Compound	System	Method	Remark	Excess stress per face along the cell's 5.27 Å edge (positive if tensile) [N/m]	Excess stress per face perpendicular to the cell's 5.27 Å edge (positive if tensile) [N/m]	Magnitude of the shear excess stress per face along the cell's 5.27 Å edge [N/m]
vacuum-separated ZrO2 (011) slab containing 8 cation planes and constructed from the non-centrosymmetric orthorhombic structure (space group Pca2_1)	polar direction c, surface excess of 3 O per 38 Å² on each side, as peroxo species	r²SCAN+rVV10	not checked against measurements; includes the effect of the field from its faces' net charge	-1.85	0.47	0.17